Computed values

Q: What does DFT (PBEsol) give for SrAg6Zn6 (space group C2/m)?
A: The density of states N(E) averaged over approximately EF ± 0.4 eV is 0.325 states/eV per atom.

Q: What does rVV10 give for an atomically thin sheet of GdSI (space group Pmmn, no. 59) (2-layer)?
A: The cleavage energy is 0.3 J/m^2.

Task: estimate the DFT (PBEsol) result for Pt3Ag2Cu2 (space group P-1).
Answer: cell volume per atom 14 Å³/atom

Task: estimate the DFT (PBEsol) result for a (001) film of NiCu (about 8 Å thick ({10-11} on the underlying hexagonal axes), with Ag for the outermost Cu).
Answer: work function Φ 4.3 eV

Q: What does HSE06 hybrid DFT give for a neutral F vacancy defect (Vac_F) in lithium hexafluorohafnate (space group P-31m, no. 162) (27-atom supercell, elemental reference states)?
A: The ΔEf is 6.9 eV.

Q: What does r2SCAN meta-GGA give for a neutral Te vacancy defect (Vac_Te) (site 2 of 3) in a sheet of Sb6STe8 (cell size N_atoms = 30)?
A: The thickness excluding van der Waals radii is 7.819 Å, the avg. 1NN radial relaxation around the defect (+ outward, − inward) is -0.077 Å and the maximum host-atom displacement is 0.660 Å.

Q: What does HSE06 hybrid DFT give for the (100) surface of LaTl5Te4 (space group C2/m) (9.9 Å film)?
A: The electron affinity (EA) is 2.4 eV.

Task: estimate the DFT (PBEsol) result for HfZn8 (space group I4/mmm).
Answer: cell volume per atom 15 Å³/atom

Q: What does HSE06 hybrid DFT give for the (100) surface of GaAl2BN4 (space group I-4) (6.3 Å film) (remark: doubtful: a missing or small moment may come from starting with too little spin, or none)?
A: The electron affinity (EA) is 5.9 eV.

Task: estimate the r2SCAN meta-GGA result for Ni6BSn2 (space group Fm-3m).
Answer: cell volume per atom 12 Å³/atom

Q: What does r2SCAN meta-GGA give for the (010) facet of HgMgS2 (space group Pna21, no. 33) (thickness t = 8.1 Å)?
A: The surface energy per unit area is 0.4 J/m^2.

Q: What does HSE06+D3(BJ) give for a substitutional Sn impurity at the Ga site (Sn_Ga) (site 4 of 6) in Ga6Te3SeS2 (space group Cm, no. 8) (substituted fraction x = 1/18) (remark: doubtful)?
A: The ΔE_sub is 1.5 eV.

Task: estimate the HSE06 hybrid DFT result for a substitutional Ti impurity at the Nb site (Ti_Nb) in NbHf2C3 (space group P-3m1, no. 164) (substituted fraction x = 1/4).
Answer: ΔE_sub -0.5 eV

Q: What does DFT-LDA give for the (10-10) facet of Ag3CaSr2 (space group P-3m1, no. 164) (thickness t = 13.9 Å) (remark: doubtful: it includes the strain energy of another functional's geometry)?
A: The surface energy per unit area is 0.9 J/m^2.

Task: estimate the HISS result for the (010) surface of Pt5NiGe3 (space group Amm2) (17.3 Å film).
Answer: work function Φ 5.1 eV

Q: What does HSE06 hybrid DFT give for Ru7Nb6 (space group R-3m, no. 166) (remark: doubtful: it includes the strain energy of another functional's geometry)?
A: The formation enthalpy is -0.2 eV per atom.

Task: estimate the HSE06 hybrid DFT result for the (0001) facet of Zn3Au2 (space group P-3m1, no. 164) (thickness t = 10.6 Å) (remark: doubtful).
Answer: work function Φ 4.3 eV

Task: estimate the HSE06 hybrid DFT result for Rb2Cs2OBr2 (space group I4/mmm, no. 139).
Answer: cell volume per atom 40 Å³/atom

Task: estimate the TASK result for NbMoSi (space group P-62m).
Answer: density of states N(E) averaged over approximately EF ± 0.2 eV 0.347 states/eV per atom

Task: estimate the optB88-vdW result for the (100) surface of Ca2Pt2Ge (space group Fdd2) (4.9 Å film).
Answer: work function Φ 3.6 eV

Task: estimate the r2SCAN meta-GGA result for a neutral Sc-on-Ir antisite defect (Sc_Ir) in IrSc3O7 (space group C2221, no. 20) (cell size N_atoms = 44) (remark: not the ground state; doubtful: the average over energy may be far from the value at the Fermi level itself, and can even change the other way).
Answer: density of states N(E) averaged over approximately EF ± 0.4 eV 0.144 states/eV per atom and spin polarization ratio near the Fermi energy -47.11 %

Q: What does r2SCAN meta-GGA give for a substitutional Pd impurity at the Ge site (Pd_Ge) in kesterite-type copper zinc germanium sulfide (substituted fraction x = 1/4)?
A: The lattice parameter a is 5.341 Å, the unit-cell parameter c is 10.40 Å, the doped-site bond distance d_avg, averaged over the 4 nearest neighbours is 2.326 Å and the ΔV_atom/V_atom is 0.079 %.

Q: What does r²SCAN+SOC give for P substituting for S in Ti2S3 (space group R-3) (1 in 18)?
A: The density of states N(E) averaged over approximately EF ± 0.4 eV is 0.581 states/eV per atom.

Task: estimate the DD-RSH-CAM result for Ni substituting for Au in NaAuO2 (space group Cmcm) (1 in 8).
Answer: calculated occupied-unoccupied gap 3.796 eV, total spin moment ms of the cell 1 μB and largest single-site spin moment (m_max) 1.284 μB

Task: estimate the r²SCAN+D3(BJ)-ATM result for an atomically thin sheet of CdCa2I6 (space group C2/m, no. 12) (2-layer).
Answer: E_vac − E_VBM 6.9 eV

Q: What does DFT-LDA give for the (100) facet of Li2CsSb (space group Pmmn, no. 59) (thickness t = 14.3 Å)?
A: The electron affinity (EA) is 2.2 eV.

Task: estimate the HISS+SOC result for a thin film exposing the (10-10) face of Cu2ScMg (thickness ≈ 11 Å, indices referred to the ordered cell, Pd substituted for the outermost Cu).
Answer: density of states N(E) averaged over approximately EF ± 0.2 eV 0.476 states/eV per atom

Q: What does mBEEF give for Ge5Se6 (space group C2/m) (remark: doubtful: it includes the strain energy of another functional's geometry)?
A: The formation enthalpy is -0.1 eV per atom.

Q: What does MN15-L give for substitutional Ta (Ta_Al) in fcc aluminum (1.85% Ta doping) (remark: doubtful: the k-mesh, or the interpolation on it, may be too coarse)?
A: The density of states N(E) averaged over approximately EF ± 0.4 eV is 0.353 states/eV per atom.

Q: What does DFT (PBEsol) give for Co4Fe3 (space group R3m, no. 160)?
A: The density of states N(E) averaged over approximately EF ± 0.4 eV is 1.071 states/eV per atom, the spin polarization ratio near the Fermi energy is -62.39 % and the largest single-site spin moment (m_max) is 2.598 μB.

Task: estimate the MACE-MPA-0 (machine-learned potential) result for MnZrBa2O6 (space group Fm-3m, no. 225) (remark: not the ground state).
Answer: isotropic shear modulus μ (Hill approximation) 77.16 GPa, E_VRH 193.6 GPa, single-crystal elastic constant C11 223.4 GPa, single-crystal elastic constant C12 85.71 GPa, single-crystal elastic constant C44 83.27 GPa and highest Γ-point phonon frequency of the simulation cell 635.0 cm-1

Q: What does r²SCAN+rVV10 give for a substitutional Se impurity at the O site (Se_O) (site 2 of 3) in Sn5O6 (space group P21/c, no. 14) (substituted fraction x = 1/24)?
A: The ΔE_sub is 3.4 eV.